Relaxed structures from a DFT study of these cases:
- bis(ethylcyclopentadienyl)ruthenium adsorbed on a full inhibitor layer of (dimethylamino)trimethylsilane (bound by SiMe3(NMe2) + H* → SiC3H9* + C2H7N; 2.8 per nm²) on wurtzite CoO(0001) with 5.7 bridging OH per nm² (a model of cobalt's native oxide)
- the reaction Ru(EtCp)2 → C14H17Ru* + H* (by C-H scission, and then H2O leaves to the gas; Ru(EtCp)2 = bis(ethylcyclopentadienyl)ruthenium) at a full inhibitor layer of (dimethylamino)trimethylsilane (bound by SiMe3(NMe2) + H* → SiC3H9* + C2H7N; 2.8 per nm²) on wurtzite CoO(0001) with 5.7 bridging OH per nm² (a model of cobalt's native oxide)
- the reaction O-H* + Ru(EtCp)2 → O-Ru(EtCp)* + EtCpH (Ru(EtCp)2 = bis(ethylcyclopentadienyl)ruthenium) at a full inhibitor layer of (dimethylamino)trimethylsilane (bound by SiMe3(NMe2) + H* → SiC3H9* + C2H7N; 2.8 per nm²) on wurtzite CoO(0001) with 5.7 bridging OH per nm² (a model of cobalt's native oxide)
- the reaction O-[C3H9Si]* + Ru(EtCp)2 → O-Ru(EtCp)* + [C3H9Si]EtCp (Ru(EtCp)2 = bis(ethylcyclopentadienyl)ruthenium) at a full inhibitor layer of (dimethylamino)trimethylsilane (bound by SiMe3(NMe2) + H* → SiC3H9* + C2H7N; 2.8 per nm²) on wurtzite CoO(0001) with 5.7 bridging OH per nm² (a model of cobalt's native oxide)
- bis(ethylcyclopentadienyl)ruthenium adsorbed on a full inhibitor layer of (dimethylamino)trimethylsilane (bound by SiMe3(NMe2) + H* → SiC3H9* + C2H7N; 2.8 per nm²), less one molecule per cell, on wurtzite CoO(0001) with 5.7 bridging OH per nm² (a model of cobalt's native oxide)
- the reaction Ru(EtCp)2 → C14H17Ru* + H* (by C-H scission, and then H2O leaves to the gas; Ru(EtCp)2 = bis(ethylcyclopentadienyl)ruthenium) at a full inhibitor layer of (dimethylamino)trimethylsilane (bound by SiMe3(NMe2) + H* → SiC3H9* + C2H7N; 2.8 per nm²), less one molecule per cell, on wurtzite CoO(0001) with 5.7 bridging OH per nm² (a model of cobalt's native oxide)
- the reaction O-H* + Ru(EtCp)2 → O-Ru(EtCp)* + EtCpH (Ru(EtCp)2 = bis(ethylcyclopentadienyl)ruthenium) at a full inhibitor layer of (dimethylamino)trimethylsilane (bound by SiMe3(NMe2) + H* → SiC3H9* + C2H7N; 2.8 per nm²), less one molecule per cell, on wurtzite CoO(0001) with 5.7 bridging OH per nm² (a model of cobalt's native oxide)
- the reaction O-[C3H9Si]* + Ru(EtCp)2 → O-Ru(EtCp)* + [C3H9Si]EtCp (Ru(EtCp)2 = bis(ethylcyclopentadienyl)ruthenium) at a full inhibitor layer of (dimethylamino)trimethylsilane (bound by SiMe3(NMe2) + H* → SiC3H9* + C2H7N; 2.8 per nm²), less one molecule per cell, on wurtzite CoO(0001) with 5.7 bridging OH per nm² (a model of cobalt's native oxide)

They can include metastable forms and reference structures, such as a clean host or a free molecule. Learned potentials proposed many of the starting structures, and made any amorphous part.

A slab (C26Co48H66O56RuSi4), relaxed in r2SCAN+rVV10 with the first 40 atoms held:
201
Lattice="12.7368 0 0 -6.3684 11.0304 0 0 0 30" pbc="T T F"
H 1.754 0.906 6
H 8.122 0.905 6.001
H 0.161 3.662 6
H 6.529 3.664 6.001
H -1.429 6.42 6.001
H 4.937 6.42 6
H -3.023 9.176 6.001
H 3.343 9.177 6.001
O 1.616 0.841 6.953
O 7.983 0.842 6.953
O 4.662 0.851 7.036
O 11.029 0.853 7.035
O 0.023 3.599 6.952
O 3.07 3.609 7.035
O 6.391 3.6 6.953
O 9.437 3.61 7.036
O -1.568 6.356 6.953
O 1.477 6.366 7.035
O 4.799 6.357 6.953
O 7.845 6.368 7.035
O -3.161 9.113 6.953
O -0.115 9.124 7.035
O 3.206 9.114 6.953
O 6.253 9.125 7.036
Co -0.131 1.685 7.573
Co 6.237 1.686 7.574
Co -1.722 4.443 7.574
Co 4.645 4.444 7.575
Co -3.314 7.199 7.574
Co 3.053 7.201 7.575
Co -4.906 9.958 7.574
Co 1.461 9.959 7.574
Co 3.227 1.888 7.74
Co 9.595 1.89 7.74
Co 1.635 4.645 7.739
Co 8.002 4.647 7.74
Co 0.044 7.403 7.741
Co 6.411 7.405 7.74
Co -1.549 10.16 7.74
Co 4.818 10.162 7.739
O -0.052 1.824 9.518
O 6.317 1.823 9.518
O -1.639 4.585 9.514
O 4.73 4.583 9.515
O -3.238 7.339 9.518
O 3.134 7.339 9.517
O -4.823 10.102 9.514
O 1.545 10.1 9.515
O 3.223 1.863 9.702
O 9.59 1.865 9.702
O 1.62 4.619 9.701
O 7.988 4.621 9.703
O 0.039 7.379 9.701
O 6.407 7.381 9.701
O -1.564 10.134 9.702
O 4.804 10.137 9.702
Co 1.567 0.924 10.108
Co 7.936 0.922 10.109
Co -0.029 3.675 10.123
Co 6.341 3.674 10.123
Co -1.617 6.438 10.104
Co 4.753 6.436 10.105
Co -3.214 9.191 10.12
Co 3.156 9.191 10.12
Co 4.789 0.935 10.418
Co 11.156 0.938 10.42
Co 3.195 3.699 10.412
Co 9.563 3.701 10.412
Co 1.605 6.45 10.416
Co 7.971 6.451 10.421
Co 0.011 9.214 10.412
Co 6.379 9.217 10.409
O 1.581 0.859 12.029
O 7.953 0.852 12.03
O -0.033 3.589 12.044
O 6.338 3.584 12.044
O -1.605 6.375 12.024
O 4.769 6.363 12.025
O -3.22 9.105 12.041
O 3.154 9.099 12.04
O 4.769 0.898 12.408
O 11.136 0.9 12.41
O 3.187 3.682 12.386
O 9.555 3.686 12.387
O 1.585 6.413 12.404
O 7.949 6.413 12.413
O 0.005 9.197 12.387
O 6.371 9.2 12.385
Co 0.064 1.809 12.74
Co 6.434 1.803 12.739
Co -1.526 4.603 12.721
Co 4.843 4.592 12.726
Co -3.123 7.323 12.735
Co 3.25 7.317 12.731
Co -4.712 10.115 12.723
Co 1.66 10.108 12.724
Co 3.061 1.77 13.03
Co 9.429 1.771 13.027
Co 1.445 4.524 13.044
Co 7.813 4.52 13.047
Co -0.123 7.282 13.03
Co 6.242 7.284 13.022
Co -1.738 10.037 13.039
Co 4.63 10.036 13.039
O 1.432 2.627 14.066
O 7.8 2.619 14.066
O -1.758 8.141 14.058
O 4.616 8.129 14.058
O -0.218 5.347 14.178
O 6.144 5.32 14.191
O 2.968 10.835 14.185
O -3.404 10.85 14.183
H 1.335 2.508 15.014
H 7.713 2.495 15.015
H -1.847 8.004 15.004
H 4.521 7.985 15.002
H -0.964 2.499 15.206
H 5.397 2.475 15.265
H 10.263 3.411 15.295
H -4.153 8.001 15.251
H 2.215 7.99 15.273
H 7.091 8.936 15.342
H 3.894 3.396 15.354
H 0.726 8.93 15.359
Si -0.568 4.93 15.728
Si 5.816 4.912 15.745
Si -3.71 10.431 15.738
Si 2.67 10.418 15.742
C -1.485 3.29 15.756
C 4.886 3.277 15.807
C -4.656 8.806 15.797
C 1.715 8.8 15.814
H -2.615 6.327 15.988
H 3.775 6.317 16.029
H 0.637 0.826 16.073
H 7.029 0.819 16.104
H 5.009 9.635 16.242
H -1.342 9.739 16.216
H 1.741 4.154 16.397
H 8.151 4.166 16.356
C 1.577 0.662 16.607
C 7.984 0.667 16.617
C -1.697 6.171 16.562
C 4.703 6.166 16.588
H 11.107 0.268 16.738
H 2.093 1.619 16.728
H 8.51 1.624 16.694
H -1.203 7.135 16.724
H 5.204 7.13 16.724
C -2.113 10.332 16.714
C 4.279 10.306 16.698
H -1.642 2.948 16.784
H 4.737 2.945 16.84
C 7.389 4.838 16.759
C 0.995 4.866 16.758
H 7.838 5.834 16.812
H 1.467 5.853 16.761
H -4.809 8.469 16.827
H 1.562 8.472 16.848
H 4.664 0.307 16.85
H -1.993 5.788 17.543
H 1.316 0.308 17.609
H 7.753 0.34 17.636
H 4.42 5.809 17.583
H -2.275 9.904 17.708
H 4.112 9.973 17.727
H 7.176 4.522 17.784
H 0.757 4.613 17.796
H 0.939 2.544 18.848
H 10.767 1.127 18.863
H 8.536 2.652 18.853
C 10.692 2.149 19.2
C 9.514 2.958 19.191
C -0.958 2.929 19.716
C 9.863 4.244 19.701
C 0.461 2.47 19.833
H 9.195 5.084 19.814
C -1.482 4.228 20.022
H 2.611 10.926 20.041
H 0.461 1.405 20.085
H -0.921 5.056 20.428
H 2.596 9.228 20.547
H 1.385 4.296 20.558
H 2.285 2.833 20.944
C 1.281 3.249 20.852
C 2.487 10.257 20.894
Ru 10.223 2.73 21.233
H 1.467 10.373 21.263
H 4.519 10.358 21.61
H 0.802 3.222 21.833
C 3.511 10.576 21.976
H 7.71 1.589 22.188
C 9.847 0.964 22.453
C 8.709 1.832 22.518
H 3.349 9.911 22.834
C 10.958 1.69 22.995
H 11.962 1.306 23.099
C 9.117 3.077 23.086
H 8.482 3.931 23.264
C 10.51 2.99 23.382
H -1.623 3.765 23.827

A slab (C26Co48H66O56RuSi4), relaxed in r2SCAN+rVV10 with the first 40 atoms held:
201
Lattice="12.7368 0 0 -6.3684 11.0304 0 0 0 30" pbc="T T F"
H 1.754 0.906 6
H 8.122 0.905 6.001
H 0.161 3.662 6
H 6.529 3.664 6.001
H -1.429 6.42 6.001
H 4.937 6.42 6
H -3.023 9.176 6.001
H 3.343 9.177 6.001
O 1.616 0.841 6.953
O 7.983 0.842 6.953
O 4.662 0.851 7.036
O 11.029 0.853 7.035
O 0.023 3.599 6.952
O 3.07 3.609 7.035
O 6.391 3.6 6.953
O 9.437 3.61 7.036
O -1.568 6.356 6.953
O 1.477 6.366 7.035
O 4.799 6.357 6.953
O 7.845 6.368 7.035
O -3.161 9.113 6.953
O -0.115 9.124 7.035
O 3.206 9.114 6.953
O 6.253 9.125 7.036
Co -0.131 1.685 7.573
Co 6.237 1.686 7.574
Co -1.722 4.443 7.574
Co 4.645 4.444 7.575
Co -3.314 7.199 7.574
Co 3.053 7.201 7.575
Co -4.906 9.958 7.574
Co 1.461 9.959 7.574
Co 3.227 1.888 7.74
Co 9.595 1.89 7.74
Co 1.635 4.645 7.739
Co 8.002 4.647 7.74
Co 0.044 7.403 7.741
Co 6.411 7.405 7.74
Co -1.549 10.16 7.74
Co 4.818 10.162 7.739
O -0.054 1.829 9.518
O 6.314 1.828 9.518
O -1.639 4.59 9.515
O 4.727 4.587 9.515
O -3.237 7.343 9.518
O 3.135 7.34 9.517
O -4.825 10.105 9.514
O 1.544 10.101 9.514
O 3.222 1.866 9.702
O 9.59 1.867 9.701
O 1.62 4.62 9.702
O 7.987 4.623 9.702
O 0.04 7.381 9.702
O 6.407 7.383 9.701
O -1.565 10.137 9.702
O 4.804 10.14 9.702
Co 1.565 0.928 10.108
Co 7.934 0.926 10.102
Co -0.03 3.679 10.125
Co 6.338 3.68 10.122
Co -1.617 6.443 10.108
Co 4.754 6.439 10.109
Co -3.215 9.195 10.121
Co 3.156 9.192 10.117
Co 4.786 0.938 10.42
Co 11.155 0.94 10.42
Co 3.195 3.701 10.414
Co 9.563 3.704 10.41
Co 1.606 6.452 10.416
Co 7.972 6.454 10.419
Co 0.009 9.216 10.41
Co 6.378 9.218 10.41
O 1.576 0.865 12.029
O 7.945 0.855 12.022
O -0.036 3.597 12.048
O 6.332 3.593 12.043
O -1.605 6.381 12.028
O 4.77 6.368 12.03
O -3.223 9.109 12.042
O 3.153 9.098 12.036
O 4.764 0.9 12.41
O 11.133 0.901 12.412
O 3.188 3.684 12.39
O 9.558 3.688 12.384
O 1.587 6.416 12.404
O 7.95 6.415 12.409
O -0.002 9.197 12.385
O 6.37 9.202 12.384
Co 0.058 1.814 12.742
Co 6.428 1.81 12.731
Co -1.528 4.609 12.723
Co 4.841 4.599 12.738
Co -3.125 7.328 12.738
Co 3.252 7.32 12.736
Co -4.715 10.121 12.721
Co 1.654 10.107 12.709
Co 3.056 1.772 13.034
Co 9.423 1.77 13.019
Co 1.448 4.528 13.041
Co 7.813 4.524 13.042
Co -0.122 7.286 13.035
Co 6.245 7.286 13.03
Co -1.744 10.039 13.043
Co 4.628 10.036 13.04
O 1.423 2.631 14.067
O 7.8 2.626 14.054
O -1.764 8.148 14.063
O 4.619 8.14 14.065
O 6.148 5.333 14.193
O -0.217 5.368 14.184
O 2.953 10.827 14.166
O -3.413 10.856 14.186
H 1.333 2.505 15.015
H 7.694 2.503 15
H -1.858 8.029 15.011
H 4.532 8.011 15.012
H -4.195 8.006 15.216
H 2.282 7.956 15.222
H -0.983 2.523 15.288
H 5.42 2.496 15.294
H 10.267 3.477 15.273
H 0.747 8.817 15.349
H 7.047 8.939 15.326
H 3.925 3.424 15.403
Si -0.536 4.957 15.74
Si -3.751 10.432 15.734
Si 2.597 10.416 15.711
H 6.839 0.648 15.831
C -1.506 3.349 15.782
C 4.923 3.302 15.842
Si 5.862 4.93 15.759
C 1.753 8.734 15.78
C -4.696 8.805 15.772
H 0.585 0.814 16.037
H 3.832 6.341 16.103
H -2.547 6.392 16.093
H 1.822 4.23 16.223
H 8.214 4.186 16.269
H -1.404 9.708 16.297
C 7.722 0.561 16.471
H 4.894 9.713 16.456
H 11.006 0.416 16.601
C 1.514 0.651 16.592
C -1.601 6.228 16.618
C 4.781 6.196 16.627
H 2.016 1.612 16.744
H 8.128 1.56 16.654
C 1.052 4.82 16.727
C 7.468 4.848 16.717
H -1.082 7.185 16.735
H 5.288 7.161 16.729
C 4.16 10.471 16.742
H -1.721 3.053 16.813
H 7.914 5.846 16.76
H 1.637 8.387 16.812
H -4.842 8.457 16.801
C -2.183 10.324 16.753
H 4.608 0.294 16.886
H 4.788 2.972 16.877
H 1.471 5.817 16.892
H 7.385 0.17 17.436
H 1.231 0.28 17.582
H -1.855 5.873 17.622
H 4.539 5.854 17.638
H 0.874 4.37 17.708
H 7.311 4.516 17.748
H -2.39 9.921 17.749
H 3.956 10.362 17.811
H 9.709 1.862 18.226
H -0.615 1.911 18.455
H -0.274 8.999 18.895
H 2.153 9.412 18.895
H 7.123 1.905 18.98
C 9.326 2.282 19.142
C -0.321 2.096 19.49
C 7.955 2.291 19.548
H 0.737 2.363 19.486
H -1.003 4.135 19.573
H 0.011 10.612 19.565
C 0.17 9.544 19.73
C 1.655 9.23 19.851
H -0.444 1.16 20.039
C -1.16 3.198 20.125
H 1.781 8.159 20.055
C 10.108 2.912 20.164
H 4.486 9.94 20.181
H -0.372 9.263 20.635
C 7.881 2.92 20.827
C 2.373 10.004 20.911
C 3.785 10.243 20.945
Ru 9.125 1.135 20.983
H -0.815 3.387 21.146
C 9.204 3.302 21.204
H 6.983 3.082 21.404
H 9.485 3.802 22.119
C 1.826 10.55 22.117
C 4.106 10.924 22.158
H 0.785 10.539 22.4
H 11.459 0.204 22.473
C 9.26 0.087 22.883
H 9.163 0.571 23.843

A slab (C26Co48H66O56RuSi4), relaxed in r2SCAN+rVV10 with the first 40 atoms held:
201
Lattice="12.7368 0 0 -6.3684 11.0304 0 0 0 30" pbc="T T F"
H 1.754 0.906 6
H 8.122 0.905 6.001
H 0.161 3.662 6
H 6.529 3.664 6.001
H -1.429 6.42 6.001
H 4.937 6.42 6
H -3.023 9.176 6.001
H 3.343 9.177 6.001
O 1.616 0.841 6.953
O 7.983 0.842 6.953
O 4.662 0.851 7.036
O 11.029 0.853 7.035
O 0.023 3.599 6.952
O 3.07 3.609 7.035
O 6.391 3.6 6.953
O 9.437 3.61 7.036
O -1.568 6.356 6.953
O 1.477 6.366 7.035
O 4.799 6.357 6.953
O 7.845 6.368 7.035
O -3.161 9.113 6.953
O -0.115 9.124 7.035
O 3.206 9.114 6.953
O 6.253 9.125 7.036
Co -0.131 1.685 7.573
Co 6.237 1.686 7.574
Co -1.722 4.443 7.574
Co 4.645 4.444 7.575
Co -3.314 7.199 7.574
Co 3.053 7.201 7.575
Co -4.906 9.958 7.574
Co 1.461 9.959 7.574
Co 3.227 1.888 7.74
Co 9.595 1.89 7.74
Co 1.635 4.645 7.739
Co 8.002 4.647 7.74
Co 0.044 7.403 7.741
Co 6.411 7.405 7.74
Co -1.549 10.16 7.74
Co 4.818 10.162 7.739
O -0.052 1.825 9.517
O 6.316 1.824 9.518
O -1.641 4.585 9.515
O 4.728 4.581 9.515
O -3.237 7.338 9.519
O 3.13 7.337 9.517
O -4.823 10.1 9.514
O 1.543 10.1 9.515
O 3.222 1.863 9.702
O 9.588 1.864 9.702
O 1.619 4.619 9.702
O 7.986 4.62 9.703
O 0.037 7.378 9.702
O 6.406 7.379 9.701
O -1.566 10.134 9.703
O 4.804 10.135 9.701
Co 1.567 0.922 10.107
Co 7.934 0.922 10.11
Co -0.031 3.676 10.123
Co 6.338 3.674 10.125
Co -1.618 6.437 10.109
Co 4.751 6.436 10.102
Co -3.214 9.19 10.124
Co 3.154 9.189 10.116
Co 4.788 0.935 10.419
Co 11.156 0.937 10.415
Co 3.193 3.698 10.412
Co 9.561 3.7 10.412
Co 1.602 6.449 10.42
Co 7.971 6.45 10.42
Co 0.009 9.214 10.412
Co 6.379 9.214 10.409
O 1.578 0.858 12.027
O 7.948 0.857 12.032
O -0.04 3.591 12.044
O 6.331 3.589 12.047
O -1.607 6.372 12.03
O 4.762 6.367 12.02
O -3.22 9.106 12.047
O 3.149 9.099 12.036
O 4.768 0.899 12.408
O 11.134 0.9 12.403
O 3.182 3.68 12.387
O 9.552 3.685 12.387
O 1.579 6.411 12.41
O 7.95 6.412 12.411
O 0.003 9.198 12.388
O 6.373 9.197 12.384
Co 0.059 1.808 12.736
Co 6.429 1.809 12.743
Co -1.532 4.6 12.729
Co 4.834 4.597 12.726
Co -3.125 7.324 12.74
Co 3.246 7.318 12.731
Co -4.713 10.117 12.727
Co 1.659 10.111 12.72
Co 3.058 1.768 13.031
Co 9.428 1.771 13.027
Co 1.441 4.52 13.043
Co 7.809 4.522 13.046
Co -0.127 7.283 13.032
Co 6.24 7.282 13.024
Co -1.738 10.038 13.041
Co 4.63 10.035 13.03
O 1.423 2.622 14.063
O 7.798 2.628 14.067
O -1.757 8.141 14.064
O 4.613 8.134 14.054
O -0.228 5.333 14.19
O 6.126 5.34 14.18
O 2.979 10.837 14.175
O -3.41 10.863 14.184
H 1.33 2.496 15.01
H 7.709 2.504 15.015
H -1.847 8.013 15.012
H 4.524 8.003 15.001
H -0.987 2.491 15.238
H 2.198 7.986 15.163
H 5.446 2.502 15.324
H -4.12 8.027 15.273
H 3.926 3.396 15.363
H 10.256 3.418 15.39
H 0.711 8.916 15.36
H 7.11 8.936 15.369
Si -0.537 4.916 15.747
Si 5.81 4.958 15.744
Si 2.669 10.395 15.723
Si -3.708 10.461 15.746
C -1.476 3.286 15.811
C 4.912 3.308 15.838
C -4.633 8.825 15.82
C 1.721 8.769 15.762
H 7.026 0.792 16.036
H -2.566 6.324 16.042
H 3.756 6.349 16.026
H 0.628 0.838 16.09
H 5.07 9.798 16.143
H 1.82 4.202 16.234
H -1.356 9.728 16.252
H 8.132 4.21 16.363
C 7.961 0.631 16.581
C 1.574 0.687 16.618
C -1.637 6.175 16.6
C 4.685 6.202 16.584
H 8.492 1.585 16.678
H 2.078 1.651 16.737
C 1.06 4.819 16.721
C 7.403 4.94 16.724
H 7.875 5.925 16.658
H -1.136 7.141 16.727
H 5.177 7.169 16.728
C 4.264 10.276 16.705
C -2.103 10.381 16.71
H 4.708 0.349 16.769
H -1.594 2.936 16.842
H 1.486 5.82 16.832
H 1.618 8.39 16.784
H 4.751 3.005 16.878
H -4.776 8.49 16.853
H 10.979 0.248 16.973
H 1.323 0.331 17.622
H 7.694 0.314 17.594
H -1.92 5.823 17.598
H 4.406 5.834 17.576
H 4.129 9.713 17.634
H 0.898 4.419 17.727
H -2.266 10.032 17.733
H 7.211 4.736 17.78
H 6.933 2.364 18.296
H 9.146 3.354 18.449
H 0.246 9.418 18.496
H 0.238 6.925 18.767
H 4.607 1.274 19.087
H 1.809 7.586 19.236
C 6.52 2.42 19.29
H 2.663 10.557 19.42
C 9.465 3.332 19.492
C 0.746 7.564 19.491
C 0.156 8.977 19.492
H 10.38 3.924 19.569
C 5.285 1.839 19.709
H 9.695 2.297 19.75
H -0.914 8.931 19.713
H 8.158 4.92 20.123
C 2.079 10.533 20.329
C 7.113 3.092 20.408
C 8.383 3.885 20.413
H 0.654 7.104 20.477
C 0.829 9.854 20.497
Ru 6.92 0.965 20.866
C 5.101 2.15 21.09
H 8.757 3.932 21.44
C 6.223 2.922 21.517
C 8.802 0.117 21.568
H 4.256 1.866 21.698
H 9.697 0.686 21.763
C 0.421 10.054 21.854
H -0.477 9.655 22.301
H 6.377 3.323 22.508
C 1.404 10.852 22.512
H 7.751 0.134 23.545

A slab (C12Co48H48O56Si4), relaxed in r2SCAN+rVV10 with the first 40 atoms held:
168
Lattice="12.7368 0 0 -6.3684 11.0304 0 0 0 25" pbc="T T F"
H 1.754 0.906 6.001
H 8.122 0.905 6.001
H 0.161 3.662 6
H 6.529 3.664 6.001
H -1.429 6.42 6.001
H 4.937 6.42 6.001
H -3.023 9.176 6.001
H 3.343 9.177 6.001
O 1.616 0.841 6.953
O 7.983 0.842 6.953
O 4.662 0.851 7.036
O 11.029 0.853 7.035
O 0.023 3.599 6.952
O 3.07 3.609 7.035
O 6.391 3.6 6.953
O 9.437 3.61 7.036
O -1.568 6.356 6.953
O 1.477 6.366 7.035
O 4.799 6.357 6.953
O 7.845 6.368 7.035
O -3.161 9.113 6.953
O -0.115 9.124 7.035
O 3.206 9.114 6.953
O 6.253 9.125 7.036
Co -0.131 1.685 7.573
Co 6.237 1.686 7.574
Co -1.722 4.443 7.574
Co 4.645 4.444 7.574
Co -3.314 7.199 7.574
Co 3.053 7.201 7.574
Co -4.906 9.958 7.574
Co 1.461 9.959 7.574
Co 3.227 1.888 7.74
Co 9.595 1.89 7.74
Co 1.635 4.645 7.739
Co 8.002 4.647 7.74
Co 0.044 7.403 7.741
Co 6.411 7.405 7.739
Co -1.549 10.16 7.74
Co 4.818 10.162 7.739
O -0.054 1.827 9.517
O 6.315 1.827 9.518
O -1.642 4.587 9.515
O 4.727 4.587 9.515
O -3.238 7.342 9.518
O 3.13 7.341 9.518
O -4.825 10.103 9.514
O 1.542 10.103 9.514
O 3.221 1.865 9.702
O 9.589 1.866 9.702
O 1.618 4.621 9.702
O 7.987 4.622 9.702
O 0.037 7.381 9.702
O 6.406 7.38 9.701
O -1.565 10.136 9.702
O 4.803 10.136 9.702
Co 1.565 0.925 10.107
Co 7.934 0.925 10.108
Co -0.031 3.678 10.122
Co 6.337 3.678 10.123
Co -1.618 6.441 10.107
Co 4.75 6.441 10.106
Co -3.215 9.193 10.122
Co 3.153 9.194 10.121
Co 4.787 0.937 10.418
Co 11.155 0.938 10.417
Co 3.193 3.7 10.411
Co 9.561 3.701 10.411
Co 1.602 6.452 10.419
Co 7.971 6.453 10.419
Co 0.01 9.216 10.413
Co 6.378 9.216 10.41
O 1.575 0.86 12.028
O 7.945 0.86 12.028
O -0.04 3.592 12.043
O 6.329 3.594 12.044
O -1.607 6.376 12.027
O 4.761 6.376 12.027
O -3.222 9.109 12.043
O 3.145 9.108 12.042
O 4.765 0.901 12.407
O 11.132 0.898 12.407
O 3.183 3.684 12.386
O 9.552 3.685 12.387
O 1.581 6.415 12.409
O 7.951 6.415 12.408
O 0.002 9.199 12.388
O 6.372 9.198 12.384
Co 0.056 1.81 12.737
Co 6.427 1.812 12.737
Co -1.532 4.603 12.725
Co 4.836 4.603 12.723
Co -3.125 7.328 12.737
Co 3.242 7.326 12.736
Co -4.715 10.118 12.726
Co 1.653 10.118 12.727
Co 3.057 1.771 13.03
Co 9.423 1.77 13.03
Co 1.441 4.523 13.04
Co 7.811 4.525 13.043
Co -0.128 7.284 13.031
Co 6.242 7.286 13.028
Co -1.741 10.04 13.04
Co 4.627 10.037 13.036
O 1.421 2.628 14.061
O 7.79 2.629 14.062
O -1.76 8.145 14.062
O 4.609 8.148 14.06
O -0.227 5.345 14.184
O 6.142 5.347 14.183
O -3.412 10.86 14.183
O 2.957 10.857 14.186
H 1.33 2.503 15.009
H 7.697 2.502 15.009
H -1.854 8.019 15.009
H 4.515 8.027 15.008
H 5.39 2.499 15.244
H -0.971 2.498 15.262
H 3.891 3.424 15.336
H 10.27 3.43 15.335
H -4.14 8.011 15.259
H 2.224 8.008 15.269
H 0.722 8.931 15.331
H 7.093 8.928 15.351
Si -0.537 4.932 15.741
Si 5.82 4.93 15.737
Si -3.722 10.446 15.74
Si 2.643 10.444 15.742
C -1.48 3.305 15.799
C 4.882 3.301 15.79
C -4.651 8.812 15.803
C 1.706 8.814 15.8
H 3.789 6.34 16.042
H 0.612 0.821 16.054
H 6.978 0.82 16.065
H -2.567 6.338 16.075
H 1.826 4.226 16.228
H 8.182 4.231 16.245
H 5.004 9.743 16.248
H -1.356 9.758 16.226
C 1.548 0.67 16.6
C 7.922 0.678 16.599
C -1.621 6.193 16.606
C 4.722 6.188 16.592
H 2.051 1.633 16.726
H 8.425 1.644 16.704
C 1.059 4.83 16.718
C 7.408 4.831 16.728
H -1.117 7.158 16.712
H 5.227 7.151 16.717
C 4.232 10.349 16.729
C -2.126 10.358 16.717
H 4.651 0.334 16.841
H -1.642 2.974 16.83
H 4.732 2.964 16.821
H 1.475 5.834 16.843
H -4.796 8.479 16.836
H 1.541 8.484 16.831
H 11.015 0.322 16.855
H 7.819 5.836 16.86
H 1.279 0.315 17.599
H 7.669 0.34 17.609
H -1.871 5.849 17.614
H 4.45 5.837 17.591
H 0.894 4.417 17.717
H 7.233 4.416 17.724
H -2.288 9.943 17.716
H 4.058 9.938 17.728
